DFT results

With PBEsol on r²SCAN geometries, we obtain for dissolved Li in Ni2Si (Pnma) (rich limits set by the pure elements or spontaneous vacancies, ignoring other compounds) (remark: not checked against measurements) an equilibrium activation energy of diffusion as an interstitial, from its most stable site (Ni-rich) of 4.16 eV and an equilibrium activation energy of diffusion as an interstitial, from its most stable site (Si-rich) of 3.93 eV. Calculations on solute Li atoms in IrSi (Pnma, #62) (chemical potentials bounded by the elemental phases or spontaneous vacancy formation, competing compounds not considered) with RPBE on r²SCAN geometries (remark: not checked against measurements) yield an equilibrium activation energy of diffusion as an interstitial, from its most stable site (Ir-rich) of 1.44 eV and an equilibrium activation energy of diffusion as an interstitial, from its most stable site (Si-rich) of 2.77 eV. Calculations on solute Ta atoms in NiSi2 (Fm-3m, #225) (chemical potentials bounded by the elemental phases or spontaneous vacancy formation, competing compounds not considered) with optB86b-vdW on r²SCAN geometries (remark: not checked against measurements; this route is in doubt) yield an equilibrium activation energy of diffusion as an interstitial, from its most stable site (Ni-rich) of 4.99 eV and an equilibrium activation energy of diffusion as an interstitial, from its most stable site (Si-rich) of 4.83 eV. With PBEsol on r²SCAN geometries, we obtain for solute In atoms in N5Ta4 (I4/m, #87) (chemical potentials bounded by the elemental phases or spontaneous vacancy formation, competing compounds not considered) (remark: not checked against measurements; this route is in doubt) an equilibrium activation energy of diffusion as an interstitial, from its most stable site (Ta-rich) of 5.43 eV and an equilibrium activation energy of diffusion as an interstitial, from its most stable site (N-rich) of 7.18 eV. Calculations on dissolved In in RuSi (Pm-3m) (rich limits set by the pure elements or spontaneous vacancies, ignoring other compounds) with r²SCAN (remark: not checked against measurements) yield an equilibrium activation energy of diffusion as an interstitial, from its most stable site (Ru-rich) of 9.96 eV and an equilibrium activation energy of diffusion as an interstitial, from its most stable site (Si-rich) of 9.69 eV. Calculations on solute Ge atoms in Si3Ti5 (P63/mcm, #193) (chemical potentials bounded by the elemental phases or spontaneous vacancy formation, competing compounds not considered) with optB86b-vdW on r²SCAN geometries (remark: not checked against measurements) yield an equilibrium activation energy of diffusion as an interstitial, from its most stable site (Ti-rich) of 4.04 eV and an equilibrium activation energy of diffusion as an interstitial, from its most stable site (Si-rich) of 2.42 eV. With PBEsol on r²SCAN geometries, we obtain for solute Ge atoms in MoP (P-6m2, #187) (chemical potentials bounded by the elemental phases or spontaneous vacancy formation, competing compounds not considered) (remark: not checked against measurements) an equilibrium activation energy of diffusion as an interstitial, from its most stable site (Mo-rich) of 7.39 eV and an equilibrium activation energy of diffusion as an interstitial, from its most stable site (P-rich) of 5.87 eV. Calculations on solute Ta atoms in IrO2 (P42/mnm, #136) (chemical potentials bounded by the elemental phases or spontaneous vacancy formation, competing compounds not considered) with optB86b-vdW on r²SCAN geometries (remark: not checked against measurements; this route is in doubt) yield an equilibrium activation energy of diffusion as an interstitial, from its most stable site (Ir-rich) of 6.94 eV and an equilibrium activation energy of diffusion as an interstitial, from its most stable site (O-rich) of 9.78 eV.